Computed values

Within LDA, a neutral Cd vacancy (site 3 of 4) in Cd4SSe2Te [Pm] (32-atom cell) (remark: doubtful: the moment doesn't fit the electron count, so bands are partly filled on this k-mesh) is found to have a net spin moment of the cell of 0.518 μB and a largest spin moment on one atom of 0.055 μB.
Sc substituting for Hf in HfZrO4 [I-4m2] (1 in 5) was studied in PBEsol, where its net spin moment of the cell equals 0.941 μB and its largest spin moment on one atom equals 0.086 μB.
Within PBE, neutral V_{Zn} (next to 4 Se) in Zn3SSe2 [No. 186] (36-atom cell) (remark: doubtful) is found to have a net spin moment of the cell of 0.343 μB and a largest spin moment on one atom of 0.060 μB.
Neutral V_{Al} (site 2 of 3) in ordered In0.5Al1.5O3 [No. 146] (40-atom cell) was studied in PBE+D3(BJ), where its net spin moment of the cell equals 2.999 μB and its largest spin moment on one atom equals 0.423 μB.
Within PBEsol, Cl_{O} (site 2 of 2) in LiO [No. 189] (1 in 18) is found to have a net spin moment of the cell of 1 μB and a largest spin moment on one atom of 0.078 μB.
Neutral V_{Cd} in a sheet of Cd2HgCl6 (27-atom cell) was studied in LDA, where its net spin moment of the cell equals 1.982 μB and its largest spin moment on one atom equals 0.145 μB.
Within HSE06, neutral V_{Al} (next to 1 As and 3 Sb) in Al2Ga2AsPSb2 [No. 6] (32-atom cell) (remark: doubtful) is found to have a net spin moment of the cell of 0.056 μB and a largest spin moment on one atom of 0.002 μB.
Te_{As} in Al3P2As [No. 156] (1 in 4) was studied in HSEsol (remark: doubtful), where its net spin moment of the cell equals 0.500 μB and its largest spin moment on one atom equals 0.005 μB.
I_{S} in a sheet of ordered GeS0.25Se0.75 (1 in 4) was studied in PBE (remark: doubtful: the moment doesn't fit the electron count, so bands are partly filled on this k-mesh), where its net spin moment of the cell equals 0.500 μB and its largest spin moment on one atom equals 0.072 μB.
Ag substituting for Si in Ge3SiO8 [Cmmm] (1 in 4) was studied in PBE, where its net spin moment of the cell equals 1 μB and its largest spin moment on one atom equals 0.367 μB.
Neutral Ga_{P} in zinc-blende GaP (32-atom cell) was studied in PBE+D3(BJ) (remark: doubtful: the moment doesn't fit the electron count, so bands are partly filled on this k-mesh), where its net spin moment of the cell equals 0.878 μB and its largest spin moment on one atom equals 0.105 μB.
Ba_{Rb} in cubic perovskite RbMgH3 (1 in 8) was studied in PBEsol (remark: doubtful), where its net spin moment of the cell equals 0.424 μB and its largest spin moment on one atom equals 0.014 μB.
Within PBEsol, a neutral Si vacancy in stishovite (SiO2) [P42/mnm] (24-atom cell) (remark: doubtful: the moment doesn't fit the electron count, so bands are partly filled on this k-mesh) is found to have a net spin moment of the cell of 3.072 μB and a largest spin moment on one atom of 0.453 μB.
Within r2SCAN, P_{Te} in Li3SbTe4 [No. 215] (1 in 16) is found to have a net spin moment of the cell of 1 μB and a largest spin moment on one atom of 0.293 μB.
Neutral V_{Ti} (site 2 of 2) in TiSiO4 [No. 3] (36-atom cell) was studied in RPBE, where its net spin moment of the cell equals 4 μB and its largest spin moment on one atom equals 0.973 μB.
Within rev-vdW-DF2, neutral V_{W} (next to 3 S and 3 Se) in W2SSeTe2 [No. 156] (24-atom cell) (remark: doubtful: the moment doesn't fit the electron count, so bands are partly filled on this k-mesh) is found to have a net spin moment of the cell of 0.526 μB and a largest spin moment on one atom of 0.051 μB.
A vanadium-for-titanium substitution in tausonite (SrTiO3) (12.5% V) was studied in LDA (remark: doubtful), where its net spin moment of the cell equals 0.333 μB and its largest spin moment on one atom equals 0.264 μB.
Within mBJ, Al substituting for Pb in PbSi2N4 [I-42d] (1 in 4) (remark: doubtful) is found to have a net spin moment of the cell of 1 μB.
Ru substituting for Ga (site 1 of 3) in InGaP2 [P3m1] (1 in 9) was studied in PBEsol (remark: doubtful), where its net spin moment of the cell equals 0.333 μB and its largest spin moment on one atom equals 0.151 μB.
Within PBE+D3(BJ), neutral Al_{i} in Ga5AlN6 [No. 157] (36-atom cell) is found to have a net spin moment of the cell of 0.926 μB and a largest spin moment on one atom of 0.136 μB.
Al substituting for Si in ZnSiO3 [R32] (12.5% Al) was studied in PW91 (remark: doubtful), where its net spin moment of the cell equals 0.131 μB and its largest spin moment on one atom equals 0.010 μB.
Within LDA, Pb_{Al} (site 2 of 2) in Al2B3N5 [No. 160] (1 in 8) is found to have a net spin moment of the cell of 0.970 μB and a largest spin moment on one atom of 0.238 μB.
Within LDA, a neutral Ge vacancy in Mg4SiGe [P4/mmm] (24-atom cell) (remark: doubtful) is found to have a net spin moment of the cell of 0.000 μB.
Cl_{O} (site 1 of 3) in Ta2O5 [No. 55] (1 in 20) was studied in PBEsol, where its net spin moment of the cell equals 0.907 μB and its largest spin moment on one atom equals 0.197 μB.
Within rSCAN, N substituting for O (site 5 of 6) in W3MoO12 [P4mm] (8.33% N) is found to have a net spin moment of the cell of 1 μB and a largest spin moment on one atom of 0.447 μB.
Within r2SCAN, a neutral Zn vacancy in ZnNi3O4 [R-3m] (32-atom cell) (remark: doubtful: the moment doesn't fit the electron count, so bands are partly filled on this k-mesh) is found to have a net spin moment of the cell of 1.587 μB and a largest spin moment on one atom of 1.614 μB.
Within SCAN, Al_{Sn} (site 2 of 2) in Sn2GeSiO8 [No. 6] (25% Al) (remark: doubtful) is found to have a net spin moment of the cell of 0.183 μB and a largest spin moment on one atom of 0.092 μB.
Within revPBE, neutral C_{i} in 2H-SiC [No. 186] (36-atom cell) is found to have a net spin moment of the cell of 1.926 μB and a largest spin moment on one atom of 0.213 μB.
Within PBE, neutral Co_{Al} in B2 CoAl (32-atom cell) (remark: doubtful) is found to have a net spin moment of the cell of 3.19 μB.
A neutral As vacancy (6-fold site) in K5SnAs3 [P21/c] (36-atom cell) was studied in r2SCAN, where its net spin moment of the cell equals 1.001 μB and its largest spin moment on one atom equals 0.105 μB.
Te substituting for Br in matlockite-type BaFBr [P4/nmm] (12.5% Te) was studied in r²SCAN+rVV10, where its net spin moment of the cell equals 1 μB and its largest spin moment on one atom equals 0.427 μB.
N_{S} (site 2 of 2) in MoSeS [No. 164] (1 in 12) was studied in rev-vdW-DF2 (remark: doubtful), where its net spin moment of the cell equals 0.166 μB and its largest spin moment on one atom equals 0.031 μB.